First-principles data

formula	case	functional	remark	segregation energy from the sixth atomic layer to the third atomic layer (negative if favourable) [eV]
clean AlN(10-10)	neutral Y atom on Al's site, 1.23 nm² cell	r2SCAN+rVV10	this method missed its lab check; includes a rearrangement of the surface	-0.48